{"formula": "BeZnTe2", "sg": "P-4m2", "xc": "OFR2", "excess enthalpy over a mechanical mixture of F-43m ZnTe and F-43m BeTe [meV per atom]": 16.67}